{"compound": "Sr3NbTi2O9", "space_group": "P-3m1", "system": "Cl substituting for O (next to 2 Ti), 1/27 substitution", "method": "HSE06", "substitution energy [eV]": 4.03}
{"compound": "Li2ZnSnSe4", "space_group": "Pc", "system": "Na substituting for Li (site 1 of 2), 1/8 substitution", "method": "HSE06", "substitution energy [eV]": 0.37}
{"compound": "MgIr4", "system": "(110) thin film, ~13 Å slab cut parallel to {210} of the cubic parent structure, with Ru occupying the outermost Ir sites", "method": "optB88-vdW", "density of states within about 0.2 eV of the Fermi level [states/eV per atom]": 1.061}
{"compound": "(110)-oriented ThNiSi surface", "space_group": "I4_1md", "system": "7.1-Å-thick slab", "method": "r2SCAN+rVV10", "surface energy [J/m2]": 1.84}
{"compound": "(110)-oriented Ca3Co4Ga2 surface", "space_group": "C2/m", "system": "7.6-Å-thick slab", "method": "PBEsol", "calculated band gap [eV]": 0.00}
{"compound": "(100)-oriented CaZn2GaAl surface", "space_group": "I-4m2", "system": "4.1-Å-thick slab", "method": "LDA", "remark": "doubtful: it includes the strain energy of another functional's geometry", "surface energy [J/m2]": 1.31}
{"compound": "ZrPtNi3Pd", "space_group": "R3m", "method": "SevenNet-l3i5 (machine-learned potential)", "remark": "doubtful: the cell and its end members may not have kept one structure", "energy of mixing from ZrPtNi4 and ZrPtPd4 in the F-43m structure [meV/atom]": 20.90}
{"compound": "(010)-oriented In2TiF6 surface", "space_group": "C2/m", "system": "15.0-Å-thick slab", "method": "r²SCAN", "surface energy [J/m2]": 0.14}
{"compound": "scheelite-type BaMoO4", "space_group": "I41/a", "system": "Sn substituting for Mo, 1 in 8", "method": "PBEsol", "substitution energy [eV]": 7.78}
{"compound": "TaMnCoAl", "space_group": "F-43m", "method": "PBEsol", "bulk modulus [GPa]": 228}
{"compound": "InGa2AlAs4", "space_group": "Amm2", "system": "neutral Ga vacancy, 64-atom cell, from the pure elements", "method": "r²SCAN", "remark": "doubtful", "formation energy [eV]": 3.69}
{"compound": "(11-20)-oriented LiBaBi surface", "space_group": "P6_3/mmc", "system": "5.0-Å-thick slab", "method": "r²SCAN", "ionization energy [eV]": 2.83}